DFT results

| compound | symmetry | theory | remark | result |
|---|---|---|---|---|
| 2L-GeAs₂ | - | r2SCAN+rVV10 | - | interfacial work of separation 0.325 J m⁻²; tangential interface stiffness (Kt) 20.5 GPa/nm; vertical distance between the layers' facing surface atoms 1.35 Å |
| Cmce Ga (111)/R3m KNO₃ (11-20) | - | r2SCAN+rVV10 with HSE06 band edges | this method failed a lab check: a barrier's change between two metals on one substrate | barrier height ΦBn 0.674 eV; barrier height ΦBp 4.38 eV |
| C2/m As2Te3(100) on P4mm PbTiO3(100) | - | r2SCAN+rVV10 with HSE06 band edges | - | hole barrier from As₂Te₃ into PbTiO₃ 0.857 eV; electron barrier from PbTiO₃ into As₂Te₃ -1.34 eV |
| Pm-3m RbHgF₃ (110)/F-43m GaAs (110) interface | - | r2SCAN+rVV10 with HSE06 band edges | - | hole barrier from RbHgF₃ into GaAs -2.07 eV; electron barrier from GaAs into RbHgF₃ -1.15 eV |
| 2D heterostructure SrFI/PdS₂ | - | r2SCAN+rVV10 with HSE06 band edges | this method failed a lab check: barrier for holes | hole barrier from PdS₂ into SrFI 1.03 eV |
| AlAs/InₓAl₁₋ₓAs (x = 0.25) heterostructure on In₀.₂₅Al₀.₇₅As(110) | - | HSE06 + spin-orbit coupling | - | electron barrier from AlAs into In₀.₂₅Al₀.₇₅As 0.120 eV; hole barrier from AlAs into In₀.₂₅Al₀.₇₅As -0.0926 eV; theoretical band gap of AlAs 1.91 eV; theoretical band gap of In₀.₂₅Al₀.₇₅As 1.94 eV |
| Fd-3m HfMo₂ (110)/P6₃/mcm Ti₅Si₃ (10-10) interface | - | r2SCAN+rVV10 | - | separation work 5.73 J m⁻²; minimum interfacial distance 2.42 Å; work function difference (HfMo₂ minus Ti₅Si₃) 0.0527 eV |
| Fm-3m Na₂Se (111)/I4/mmm SrO₂ (001) interface | - | r2SCAN+rVV10 with HSE06 band edges | - | hole barrier from Na₂Se into SrO₂ 1.16 eV; electron barrier from SrO₂ into Na₂Se -0.601 eV |
| Imma SiB₃ (110)/Fm-3m Ar (111) interface | - | r2SCAN+rVV10 with HSE06 band edges | - | hole barrier from SiB₃ into Ar 5.76 eV; electron barrier from Ar into SiB₃ -2.46 eV |
| AlₓGa₁₋ₓN (x = 0.6875)/GaN heterostructure on Al₀.₆₈₇₅Ga₀.₃₁₂₅N(10−10) | - | HSE06 + spin-orbit coupling | - | electron barrier from Al₀.₆₈₇₅Ga₀.₃₁₂₅N into GaN -0.742 eV; theoretical band gap of Al₀.₆₈₇₅Ga₀.₃₁₂₅N 4.77 eV; theoretical band gap of GaN 3.41 eV |
| P2₁/c As₂Se₃ (010)/C2/c Li₃TaO₄ (001) interface | - | r2SCAN+rVV10 | - | separation work 0.397 J m⁻²; minimum interfacial distance 2.79 Å; interfacial dipole energy -0.0506 eV |
| Fd-3m Si (110)/Pnma YFeO₃ (100) interface | - | r2SCAN+rVV10 with HSE06 band edges | - | hole barrier from Si into YFeO₃ 2.35 eV; electron barrier from YFeO₃ into Si -0.162 eV |
| I-42d CdGeAs₂ (101)/Fm-3m Xe (110) interface | - | r2SCAN+rVV10 with HSE06 band edges | - | hole barrier from CdGeAs₂ into Xe 3.34 eV; electron barrier from Xe into CdGeAs₂ -3.18 eV |
| Fm-3m Co₂MnSn (111)/Fd-3m C (111), coincidence cell 2 | - | r2SCAN+rVV10 with HSE06 band edges | this method failed a lab check: a barrier's change between two metals on one substrate | barrier height ΦBn 3.82 eV; barrier height ΦBp 1.49 eV |
| R3m NiS(10-11) on Cmcm Ta3N5(110) | - | r2SCAN+rVV10 | this method failed a lab check: work of separation | separation work 0.814 J m⁻² |
| T2-Ta5SiB2 | I4/mcm | r²SCAN | - | G-modulus 178 GPa; modulus of elasticity in tension 434 GPa |